Simulation summary

DFT-HSE06 gives MgCdZn<sub>3</sub>O<sub>5</sub> (space group Pna2<sub>1</sub>) an E<sub>form</sub> of -1.67 eV atom⁻¹. DFT-r2SCAN gives Tl3PbRu4O14 (space group R-3m) (remark: the magnetic order is undecided) a maximum local moment m<sub>max</sub> of 1.21 μB, a magnetization of 0.00 T and a spin polarization ratio at the Fermi energy (absolute value) of 0.00 %. DFT-r2SCAN predicts that Sr<sub>3</sub>Cu<sub>2</sub>Ge<sub>3</sub> (space group Cmcm) has a net magnetic moment μ of 0.00 Bohr magnetons per atom. DFT-r2SCAN gives Zn4Ge5P6Te (space group F-43m) a compression modulus of 75 GPa. DFT-r2SCAN gives CaY<sub>4</sub>AgAlBi (space group P4/mbm) a modulus of elasticity in shear of 29 GPa and a Young's modulus of 74 GPa. the study of a defect in HSE06 (with r2SCAN's lattice and size correction) gives substitutional aluminum on the zinc site in Zn<sub>4</sub>B<sub>6</sub>O<sub>12</sub>Se (space group I-43m) an Al donor level below the conduction band minimum (HSE06) of 0.46 eV, a defect acceptor ionization energy E<sub>A</sub> − E<sub>V</sub> calculated with HSE06 of 5.69 eV and a HSE06 trap depth of the deepest defect level, relative to the nearest band edge of 0.46 eV. DFT-HSE06 predicts that Hg<sub>2</sub>GeTe<sub>2</sub>Se<sub>2</sub> (space group C2) has a calculated minimum direct energy gap of 0.73 eV and a calculated band gap with SOC of 0.60 eV. DFT-HSE06 predicts that MoFeSi (space group Pnma) has a calculated energy band gap of 0.00 eV.